Computed values

PBE run on Pd4AsP3Br4 (space group P1, #1) (remark: doubtful: the cell and its end members may not have kept one structure) finished: ΔE_mix vs. P212121 PdPBr and P212121 PdAsBr = -3.106 meV/atom